{"formula": "transition state of the gas-phase protolysis Rh(EtCp)(cod) + HCOOH → Rh(HCOO)(cod) + EtCpH", "case": "singlet path; EtCpH: 1-ethylcyclopentadiene, cod: 1,5-cyclooctadiene", "xc": "ωB97X-D3(BJ)", "length of the breaking Rh–C bond [Å]": 2.31, "Mayer bond order of the breaking Rh–C bond": 0.74, "length of the breaking H–O bond [Å]": 1.22, "Mayer bond order of the breaking H–O bond": 0.46, "Rh-O distance (forming bond) [Å]": 2.14, "Rh–O Mayer bond order (forming bond)": 0.27}
{"formula": "transition state of the gas-phase protolysis Rh(cod)Cp + PH3 → Rh(PH2)(cod) + CpH", "case": "singlet path; cod: 1,5-cyclooctadiene", "xc": "ωB97X-D3(BJ)", "length of the breaking Rh–C bond [Å]": 2.29, "Mayer bond order of the breaking Rh–C bond": 0.67, "length of the breaking H–P bond [Å]": 1.71, "Mayer bond order of the breaking H–P bond": 0.46, "Rh-P distance (forming bond) [Å]": 2.28, "Rh–P Mayer bond order (forming bond)": 0.83}
{"formula": "gas-phase ligand exchange Rh(Me-amd)(CO)2 + Zn(C2H5)2 → Rh(C2H5)(CO)2 + Zn(Me-amd)(C2H5)", "case": "Me-amd: N,N'-dimethylacetamidinate", "xc": "ωB97X-D3(BJ)", "r(Rh–C) for the bond formed in the first product [Å]": 2.05, "Mayer bond order of the new Rh-C bond in the first product": 0.75, "Hirshfeld charge of Rh in the first product [e]": 0.14}
{"formula": "transition state of the gas-phase protolysis Rh(CH2CHCHCH2)Cp + CH3CH2OH → Rh(CH2CHCHCH2)(CH3CH2O) + CpH", "case": "singlet pathway", "xc": "ωB97X-D3(BJ)", "length of the breaking Rh–C bond [Å]": 2.35, "Mayer bond order of the breaking Rh–C bond": 0.78, "length of the breaking H–O bond [Å]": 1.29, "Mayer bond order of the breaking H–O bond": 0.33, "Rh-O distance (forming bond) [Å]": 2.02, "Rh–O Mayer bond order (forming bond)": 0.38}